ZrTiSi4 (F222) by PBEsol → ρ(300 K) 12.8 uOhm cm
Pt (Fm-3m), -2.4% [110] uniaxial strain, lateral dimensions fixed by PBEsol → ρ(300 K) 7.1 uOhm cm; vs measured: unstrained Pt (face-centered cubic, Fm-3m): resistivity = 10.6 μΩ cm
B2 TiRu (Pm-3m) by r²SCAN → ρ(300 K) 5.3 uOhm cm
MoCo2Al (P4/mmm), on the lattice of NbCo2Al by PBEsol → ρ(300 K) 15.4 uOhm cm
fluorite-type CoSi2 (Fm-3m) by r²SCAN → ρ(300 K) 8.9 uOhm cm; vs measured: resistivity = 15 μΩ cm (single crystal, 298 K, high residual resistivity from defects)
bcc Mo, ε_biax = +1.6% in the (001) plane by PBEsol → ρ(300 K) 5.9 uOhm cm; vs measured: unstrained Mo (Im-3m): resistivity = 5 μΩ cm
Au2InSn (P-6m2), constrained to the Au2AgSn lattice by PBEsol → ρ(300 K) 10.8 uOhm cm
NbMo (Pm-3m) by PBEsol (remark: doubtful) → ρ(300 K) 4.1 uOhm cm